First-principles data

Within HISS, C interstitial near the SiO<sub>2</sub>/Si<sub>3</sub>N<sub>4</sub> interface (1.3 Å into the amorphous SiO2 from interface 2, bonded to 1 N + 1 O + 1 Si at charge +2, bonded to 1 O + 2 Si at charge -2) (remark: one site in one model; the same calculation in HSE06 missed its lab check) is found to have a thermodynamic transition level ε(-1/-2) relative to the valence band maximum of amorphous Si<sub>3</sub>N<sub>4</sub> of 4.40 eV. Within HSE, interstitial H atom in the vicinity of the a-Al<sub>2</sub>O<sub>3</sub>/a-Si<sub>3</sub>N<sub>4</sub> interface (4.0 Å inside a-Si<sub>3</sub>N<sub>4</sub> from interface 2, N coordination number 1 (q = +1) and 1 (q = -1)) (remark: one site in one model; one charge is only metastable; the H stays a proton, with its electrons on the stack's own atoms; this method missed its lab check) is found to have a thermodynamic transition level ε(+1/0) relative to the valence band maximum of amorphous Si<sub>3</sub>N<sub>4</sub> of 5.24 eV, a conduction band minimum of amorphous Si<sub>3</sub>N<sub>4</sub> minus the (+1/0) charge transition level of -0.80 eV, a thermodynamic transition level ε(+1/0) relative to the valence band maximum of amorphous Al<sub>2</sub>O<sub>3</sub> of 7.37 eV and a conduction band minimum of amorphous Al<sub>2</sub>O<sub>3</sub> minus the (+1/0) charge transition level of -1.93 eV.